| Crystal | System | Method | Remark | Island binding energy per atom with respect to well-separated adatoms (> 0 if bound) [eV] |
|---|---|---|---|---|
| W_6/m-WO3(001) (clean surface) | lowest form found, unreacted with the surface | HSE06+D3(BJ)//r2SCAN+rVV10 | the same calculation in r2SCAN+rVV10 missed its lab check; may include a change of the surface itself; an atom lies within the surface; includes the cost of raising sunken adatoms to the surface; rests on an intact structure that is metastable against reacting with the surface | -0.06 |